Calculated properties

Formula & Symmetry & Case & Method & Remark & Result \\
\hline
SrAl4O7 (strontium dialuminate) & No. 15 & Al-site Zr (site 1 of 2), 1 of 8 replaced & PBEsol & doubtful: differences from other cells or methods may come from unequal k-meshes, smearings or other settings & maximum atom-resolved spin moment 0.224 Bohr magnetons \\
Nb2WMoS8 & Pm & Sb substituting for Nb (site 1 of 2), 1 in 4 & r²SCAN+D3(BJ) & - & a-axis lattice constant 5.763 Å; b-axis length 3.296 Å; c-axis length 12.20 Å; average distance from the impurity site to the 6 nearest atoms 2.573 Å; change in average atomic volume 3.204 % \\
Ga3As2N & Cmc21 & - & r²SCAN0 & - & calculated energy gap 2.5 eV \\
TbC3O6H3 & R3m & neutral H vacancy, 26-atom cell & HSE06 & - & total spin magnetic moment of the cell 11 Bohr magnetons; maximum atom-resolved spin moment 5.936 Bohr magnetons \\
F1 Mn1 O3 Sr2 & No. 129 & - & HSE06 & not the ground state; doubtful: it includes the strain energy of another functional's geometry & ΔEf -2.8 eV/atom \\
In1 Pt3 Rh1 & No. 63 & - & r2SCAN & - & ΔEf -0.3 eV/atom \\
Cd1 S2 Te3 Zn4 & No. 8 & neutral Zn vacancy (site 1 of 4), supercell size: 30 atoms, reference: pure elements & HSE06 & doubtful: it includes the strain energy of another functional's geometry & formation enthalpy 3.4 eV \\
A-type lanthana & - & - & r2SCAN & - & electron effective mass 1.34 m₀ \\
Be2 Cd2 S7 Zn3 & No. 8 & Cd-site Cu (site 2 of 2), 1 of 6 replaced & HSE06 & doubtful: a hybrid seldom loses a moment, so this one has probably kept a false state from its start & calculated largest eigenvalue gap in the neighborhood of the Fermi level 2.974 eV; calculated HOMO-LUMO energy gap ΔEHL 0.000 eV; total spin magnetic moment of the cell 0.000 Bohr magnetons; maximum atom-resolved spin moment 0.001 Bohr magnetons \\
Al1 Pt1 Th1 & No. 157 & neutral Th vacancy, calculated in a cell of 54 atoms & PBEsol & - & electronic DOS in a window of about ±0.4 eV centered on the Fermi energy 0.540 states/eV per atom \\
Co3 Ir1 Si2 & No. 26 & - & AM05 & - & electronic DOS in a window of about ±0.4 eV centered on the Fermi energy 0.929 states/eV per atom; electron spin polarization in an energy window around EF -16.14 %; maximum atom-resolved spin moment 0.780 Bohr magnetons \\
F6 Sr1 Zn2 & No. 162 & - & LDA+U & - & V/N 13 A^3/atom \\
VAgAl2 & P4/mmm & - & PBEsol & - & ΔEf -0.2 eV/atom \\
Ca1 Cl2 O4 & - & neutral O vacancy in a sheet, supercell size: 28 atoms, reference: pure elements & HSE06 & doubtful: it includes the strain energy of another functional's geometry & formation enthalpy 0.1 eV \\
Cu3 Ir1 Rh3(0001) & No. 176 & d_slab = 10.8 Å & optB88-vdW & - & electronic DOS in a window of about ±0.2 eV centered on the Fermi energy 1.144 states/eV per atom \\
SrCa2Al & P4mm & - & rMS-RPBEl & - & calculated energy gap 0.0 eV \\